{"formula": "9R perovskite BaO3Si", "case": "+1.5% (0001) biaxial strain, out-of-plane dimension fixed", "xc": "HSE06", "effective mass of electrons [m_0]": 0.39}
{"formula": "LiLuNiSi", "sg": "F-43m, cubic", "xc": "LDA", "effective mass of electrons [m_0]": 0.70}
{"formula": "Ne", "sg": "Im-3m, cubic", "xc": "LDA", "effective mass of electrons [m_0]": 0.73, "observed": "Ne (solid, Fm-3m): electron mass 0.5 m_e (from Wannier series of Xe impurity, impurity exciton spectra)"}
{"formula": "C2CuN3", "sg": "Cmcm, orthorhombic", "case": "shear strain of +1.2% between the [001] and [100] directions", "xc": "HSE06+D3(BJ)", "effective mass of electrons [m_0]": 0.38}
{"formula": "fergusonite NbO4Y", "sg": "C2/c, monoclinic", "case": "shear strain of +1.12% between the [100] and [010] directions", "xc": "LDA", "effective mass of electrons [m_0]": 1.21}
{"formula": "LiNaTe2Zn", "sg": "I-4m2, tetragonal", "xc": "HSE06", "effective mass of electrons [m_0]": 0.16}
{"formula": "Al3As3In2Sb2", "sg": "Imm2, orthorhombic", "case": "(001) in-plane biaxial strain of +0.5%", "xc": "PBEsol", "effective mass of electrons [m_0]": 0.04}
{"formula": "B6CaO12Pb2", "sg": "R-3, rhombohedral", "case": "-2.25% (0001) biaxial strain, out-of-plane dimension fixed", "xc": "r2SCAN+rVV10", "effective mass of electrons [m_0]": 1.89}
{"formula": "N", "sg": "C2/m, monoclinic", "case": "at a pressure of 1.5 GPa", "xc": "PBEsol+D3(BJ)", "effective mass of electrons [m_0]": 1.86}
{"formula": "C6H12N2O8", "sg": "P-1, triclinic", "case": "at a pressure of 2 GPa", "xc": "r2SCAN+D3(BJ)", "remark": "doubtful", "effective mass of electrons [m_0]": 4.08}
{"formula": "In2Mg3P4", "sg": "C2/c, monoclinic", "case": "at a pressure of 6 GPa", "xc": "GLLB-SC", "effective mass of electrons [m_0]": 0.48}
{"formula": "bcc Ar", "xc": "mTASK", "effective mass of electrons [m_0]": 0.61, "observed": "Ar (solid, Fm-3m): electron mass 0.5 m_e (from Wannier series of Xe impurity, impurity exciton spectra)"}
{"formula": "FeNb2S6", "sg": "Cm, monoclinic", "case": "uniaxially strained by +1.6% along [010]", "xc": "MS0", "remark": "doubtful", "effective mass of electrons [m_0]": 0.52}
{"formula": "CaHHgP", "sg": "R-3m, rhombohedral", "xc": "HSE06", "remark": "doubtful", "effective mass of electrons [m_0]": 0.22}
{"formula": "AlO3Si", "sg": "P-31m, trigonal", "case": "uniaxially strained by +2% along [1-100]", "xc": "HSE06", "remark": "doubtful", "effective mass of electrons [m_0]": 1.10}
{"formula": "LaMgNO", "sg": "Pca21, orthorhombic", "xc": "OFR2", "remark": "doubtful", "effective mass of electrons [m_0]": 1.19}
{"formula": "Zn2SSe", "sg": "Cm", "xc": "r2SCAN", "effective mass of electrons [m_0]": 0.16}
{"formula": "InGaAlTe3", "sg": "Cm", "case": "+2.4% biaxial strain in the (001) plane", "xc": "r2SCAN+D3(BJ)", "effective mass of electrons [m_0]": 0.26}
{"formula": "C18H8O4", "sg": "P21/c, monoclinic", "xc": "HSE06+D3", "effective mass of electrons [m_0]": 1.93}
{"formula": "AuK3O2Rb2Te", "sg": "P-4m2, tetragonal", "xc": "TM", "effective mass of electrons [m_0]": 0.97}
{"formula": "C5GeSi4", "sg": "P3m1, trigonal", "xc": "HLE17", "effective mass of electrons [m_0]": 0.40}
{"formula": "InAl3As2P2", "sg": "Pm", "xc": "PBEsol", "remark": "doubtful", "effective mass of electrons [m_0]": 0.33}
{"formula": "Mo3SSe5", "sg": "Cm, monoclinic", "case": "(001) in-plane biaxial strain of -0.75%", "xc": "GFN1-xTB (tight binding)", "remark": "doubtful", "effective mass of electrons [m_0]": 0.85}
{"formula": "Bi2CuKO2Se2", "sg": "P-4m2, tetragonal", "case": "with the lattice vectors of AgCuBi2O2Se2", "xc": "TASK", "effective mass of electrons [m_0]": 0.25}